DFT results

compound & symmetry & theory & electronic DOS in a window of about ±0.2 eV centered on the Fermi energy [states/eV per atom] & avg. Fermi velocity vF [10⁵ m/s] \\
\hline
NaCl-type InAs & - & LDA & 0.548 & 8.871 \\
SbSe2 & P-3m1 & revTPSS & 0.541 & 4.748 \\